Computed values

Q: What does HSE06 on r2SCAN geometries give for an O atom (bonded to 1 Ga and 2 Zn; 3.36 Å from the defect) at interstitial H (charge -1; as H on metal; nearest metals Zn at 1.7 Å, Ga at 1.7 Å, Zn at 2.7 Å, Zn at 3.0 Å and Zn at 3.1 Å) in amorphous Ga-Zn oxide (Ga:Zn = 1:2) (remark: such values missed their lab check; a learned potential made the glass; usually not the lowest form at this charge)?
A: The ¹⁷O quadrupole coupling constant (C_Q) is 5.54 MHz.

Q: What does r²SCAN give for an O atom (bonded to 3 In and 1 Zn; 2.90 Å from the defect) at an O vacancy holding one H (charge -1; as H on metal; the missing O was bonded to 3 In and 1 Ga; nearest metals In at 2.2 Å, In at 2.6 Å, Ga at 2.7 Å, In at 2.8 Å and In at 3.3 Å) in amorphous oxide with a metal composition of In:Ga:Zn = 5:1:6 (remark: such values missed their lab check; a learned potential made the glass; it may ionize in a larger cell; metals trap two of the electrons, and in HSE06 such forms are almost never as stable as charge +1)?
A: The ¹⁷O quadrupole coupling constant (C_Q) is -2.93 MHz and the η (EFG) is 0.21.

Q: What does r²SCAN give for an O atom (bonded to 1 In and 2 Ga; 2.63 Å from the defect) at interstitial H (charge -1; as H on metal; nearest metals Ga at 1.7 Å, Zn at 1.8 Å, Ga at 2.8 Å, Ga at 3.0 Å and Ga at 3.1 Å) in amorphous oxide with a metal composition of In:Ga:Zn = 1:4:1 (remark: such values missed their lab check; a learned potential made the glass; usually not the lowest form at this charge)?
A: The ¹⁷O quadrupole coupling constant (C_Q) is 6.08 MHz and the η (EFG) is 0.41.

Q: What does LAK on r2SCAN geometries give for an O atom (bonded to 1 In and 3 Zn; 3.62 Å from the defect) at an O vacancy (charge 0; the missing O was bonded to 3 In and 2 Zn; nearest metals Zn at 1.6 Å, In at 1.9 Å, In at 2.4 Å, Zn at 2.4 Å and In at 2.7 Å) in amorphous In-Zn mixed oxide with a molar In-to-Zn ratio of 1:2 (remark: such values missed their lab check; a learned potential made the glass; includes a lasting rearrangement of the glass)?
A: The ¹⁷O quadrupole coupling constant (C_Q) is 3.23 MHz.

Task: estimate the r²SCAN result for an O atom (bonded to 2 Ga and 1 Zn at 1.85 to 1.94 Å) in amorphous Ga-Zn mixed oxide with a molar Ga-to-Zn ratio of 5:1 (pristine structure from quench run 5) (remark: such values missed their lab check; a learned potential made the glass).
Answer: ¹⁷O quadrupole coupling constant (C_Q) 6.67 MHz and η (EFG) 0.26

Q: What does r²SCAN give for an O atom (bonded to 2 In, 1 Ga and 1 Zn; 3.78 Å from the defect) at interstitial H (charge -1; as H on metal; nearest metals Zn at 1.7 Å, In at 1.9 Å, In at 2.2 Å, In at 2.8 Å and In at 3.2 Å) in amorphous oxide with a metal composition of In:Ga:Zn = 3:1:2 (remark: such values missed their lab check; a learned potential made the glass; usually not the lowest form at this charge)?
A: The ¹⁷O quadrupole coupling constant (C_Q) is 1.53 MHz and the η (EFG) is 0.84.

Q: What does r²SCAN give for an O atom (bonded to 1 In and 3 Zn; to 1 In and 4 Zn without the defect; 2.29 Å from the defect) at an O vacancy (charge +2; the missing O was bonded to 4 Zn; nearest metals Zn at 1.9 Å, Zn at 1.9 Å, Zn at 2.1 Å, Zn at 2.3 Å and Zn at 3.4 Å) in amorphous In-Zn mixed oxide with a molar In-to-Zn ratio of 1:5 (remark: such values missed their lab check; a learned potential made the glass; includes a lasting rearrangement of the glass; the sign means little, as η is near 1)?
A: The ¹⁷O quadrupole coupling constant (C_Q) is -2.86 MHz and the η (EFG) is 0.92.

Q: What does r²SCAN give for an O atom (bonded to 2 In and 1 Ga at 1.97 to 2.06 Å) in amorphous In-Ga oxide (In:Ga = 1:1) (defect-free, quenched sample 5) (remark: such values missed their lab check; a learned potential made the glass)?
A: The ¹⁷O quadrupole coupling constant (C_Q) is 4.11 MHz and the η (EFG) is 0.71.

Task: estimate the LAK on r2SCAN geometries result for an O atom (bonded to 1 In, 1 Ga and 2 Zn; 2.59 Å from the defect) at interstitial H (charge +1; as a hydroxyl; nearest metals Zn at 2.2 Å, In at 2.4 Å, In at 2.6 Å, Ga at 2.6 Å and In at 2.9 Å) in amorphous In-Ga-Zn oxide (In:Ga:Zn = 3:1:1) (remark: such values missed their lab check; a learned potential made the glass).
Answer: ¹⁷O quadrupole coupling constant (C_Q) -1.66 MHz

Q: What does r²SCAN give for an O atom (bonded to 3 In and 1 Ga at 1.97 to 2.27 Å) in amorphous In-Ga mixed oxide with a molar In-to-Ga ratio of 2:1 (pristine structure from quench run 7) (remark: such values missed their lab check; a learned potential made the glass)?
A: The ¹⁷O quadrupole coupling constant (C_Q) is 3.35 MHz and the η (EFG) is 0.38.

Q: What does HSE06 on r2SCAN geometries give for an O atom (bonded to 2 Ga and 1 Zn; 3.52 Å from the defect) at an O vacancy (charge +2; the missing O was bonded to 4 Zn; nearest metals Zn at 2.3 Å, Zn at 2.5 Å, Zn at 2.7 Å, Zn at 2.7 Å and Ga at 3.3 Å) in amorphous Ga-Zn oxide (Ga:Zn = 1:1) (remark: such values missed their lab check; a learned potential made the glass)?
A: The ¹⁷O quadrupole coupling constant (C_Q) is 5.50 MHz.

Q: What does r²SCAN give for an O atom (bonded to 1 In and 2 Ga; 2.62 Å from the defect) at an O vacancy (charge 0; the missing O was bonded to 3 Ga; nearest metals Ga at 1.6 Å, Ga at 2.0 Å, Ga at 2.1 Å, In at 3.3 Å and Ga at 3.4 Å) in amorphous In-Ga mixed oxide with a molar In-to-Ga ratio of 1:2 (remark: such values missed their lab check; a learned potential made the glass; includes a lasting rearrangement of the glass)?
A: The ¹⁷O quadrupole coupling constant (C_Q) is 3.54 MHz and the η (EFG) is 0.11.

Task: estimate the r²SCAN result for an O atom (bonded to 2 Ga and 1 Zn; 2.91 Å from the defect) at interstitial H (charge -1; as H on metal; nearest metals Ga at 1.5 Å, Ga at 2.6 Å, Ga at 2.8 Å, Ga at 3.1 Å and Zn at 3.1 Å) in amorphous Ga-Zn mixed oxide with a molar Ga-to-Zn ratio of 2:1 (remark: such values missed their lab check; a learned potential made the glass; usually not the lowest form at this charge; includes a lasting rearrangement of the glass).
Answer: ¹⁷O quadrupole coupling constant (C_Q) 5.10 MHz and η (EFG) 0.46

Task: estimate the LAK on r2SCAN geometries result for an O atom (bonded to 1 Ga and 3 Zn; 3.12 Å from the defect) at an O vacancy holding two H (charge +2; as one H on metal and a hydroxyl; the missing O was bonded to 4 Zn; nearest metals Zn at 1.8 Å, Zn at 2.1 Å, Zn at 2.7 Å, Zn at 2.9 Å and Ga at 3.5 Å) in amorphous oxide with a metal composition of In:Ga:Zn = 1:3:6 (remark: such values missed their lab check; a learned potential made the glass).
Answer: ¹⁷O quadrupole coupling constant (C_Q) 2.81 MHz

Q: What does HSE06 on r2SCAN geometries give for an O atom (bonded to 2 In and 2 Zn; 2.64 Å from the defect) at an O vacancy holding one H (charge +1; as H on metal; the missing O was bonded to 2 In and 2 Zn; nearest metals Zn at 1.9 Å, In at 2.0 Å, Zn at 2.3 Å, In at 2.4 Å and Ga at 3.4 Å) in amorphous InGaZnO₄ cooled from the melt at 3 K/ps (remark: such values missed their lab check; a learned potential made the glass; the sign means little, as η is near 1)?
A: The ¹⁷O quadrupole coupling constant (C_Q) is 1.85 MHz.

Task: estimate the LAK on r2SCAN geometries result for an O atom (bonded to 1 In and 2 Ga; 3.41 Å from the defect) at interstitial H (charge +1; as a hydroxyl; nearest metals Ga at 2.6 Å, In at 2.7 Å, In at 2.7 Å, Zn at 3.2 Å and Ga at 3.2 Å) in amorphous oxide with a metal composition of In:Ga:Zn = 2:3:1 (remark: such values missed their lab check; a learned potential made the glass; includes a lasting rearrangement of the glass).
Answer: ¹⁷O quadrupole coupling constant (C_Q) 4.34 MHz

Task: estimate the HSE06 on r2SCAN geometries result for an O atom (bonded to 3 Ga; 2.94 Å from the defect) at interstitial H (charge +1; as a hydroxyl; nearest metals Ga at 2.4 Å, Ga at 2.5 Å, Ga at 3.0 Å, Ga at 3.1 Å and Ga at 3.2 Å) in Ga₂O₃ in the amorphous state (remark: such values missed their lab check; a learned potential made the glass).
Answer: ¹⁷O quadrupole coupling constant (C_Q) 5.86 MHz

Q: What does r²SCAN give for an O atom (bonded to 3 Ga; 3.64 Å from the defect) at an O vacancy (charge +2; the missing O was bonded to 1 In and 2 Zn; nearest metals Zn at 2.0 Å, In at 2.0 Å, Zn at 2.1 Å, Ga at 3.5 Å and In at 3.7 Å) in amorphous oxide with a metal composition of In:Ga:Zn = 1:2:1 (remark: such values missed their lab check; a learned potential made the glass; includes a lasting rearrangement of the glass)?
A: The ¹⁷O quadrupole coupling constant (C_Q) is 4.13 MHz and the η (EFG) is 0.47.

Q: What does HSE06 on r2SCAN geometries give for an O atom (bonded to 3 In and 1 Zn; 2.84 Å from the defect) at interstitial H (charge +1; as a hydroxyl; nearest metals In at 2.6 Å, In at 2.7 Å, In at 2.7 Å, Zn at 2.8 Å and In at 2.9 Å) in amorphous In-Zn mixed oxide with a molar In-to-Zn ratio of 2:1 (remark: such values missed their lab check; a learned potential made the glass; includes a lasting rearrangement of the glass)?
A: The ¹⁷O quadrupole coupling constant (C_Q) is 2.71 MHz.

Task: estimate the r²SCAN result for an O atom (bonded to 3 In at 2.08 to 2.14 Å) in amorphous In-Zn mixed oxide with a molar In-to-Zn ratio of 5:1 (pristine structure from quench run 6) (remark: such values missed their lab check; a learned potential made the glass).
Answer: ¹⁷O quadrupole coupling constant (C_Q) 5.63 MHz and η (EFG) 0.29

Task: estimate the HSE06 on r2SCAN geometries result for an O atom (bonded to 1 In and 2 Zn at 1.94 to 2.04 Å) in amorphous In-Zn mixed oxide with a molar In-to-Zn ratio of 1:1 (pristine structure from quench run 7) (remark: such values missed their lab check; a learned potential made the glass).
Answer: ¹⁷O quadrupole coupling constant (C_Q) 5.08 MHz

Task: estimate the HSE06 on r2SCAN geometries result for an O atom (bonded to 1 Ga and 2 Zn; 3.18 Å from the defect) at an O vacancy holding two H (charge +2; as one H on metal and a hydroxyl; the missing O was bonded to 4 Zn; nearest metals Zn at 1.9 Å, Zn at 1.9 Å, Zn at 2.3 Å, Zn at 2.9 Å and Zn at 3.1 Å) in amorphous Ga-Zn mixed oxide with a molar Ga-to-Zn ratio of 1:5 (remark: such values missed their lab check; a learned potential made the glass).
Answer: ¹⁷O quadrupole coupling constant (C_Q) 4.64 MHz

Task: estimate the r²SCAN result for an O atom (bonded to 2 In and 1 Ga at 1.86 to 2.20 Å) in amorphous oxide with a metal composition of In:Ga:Zn = 3:2:1 (pristine structure from quench run 7) (remark: such values missed their lab check; a learned potential made the glass).
Answer: ¹⁷O quadrupole coupling constant (C_Q) -3.40 MHz and η (EFG) 0.87

Task: estimate the HSE06 on r2SCAN geometries result for an O atom (bonded to 2 Ga and 1 Zn; 3.54 Å from the defect) at an O vacancy holding one H (charge +1; as H on metal; the missing O was bonded to 2 In and 2 Zn; nearest metals Zn at 2.0 Å, In at 2.1 Å, In at 2.4 Å, Zn at 2.5 Å and Zn at 3.5 Å) in amorphous oxide with a metal composition of In:Ga:Zn = 2:1:3 (remark: such values missed their lab check; a learned potential made the glass).
Answer: ¹⁷O quadrupole coupling constant (C_Q) -4.38 MHz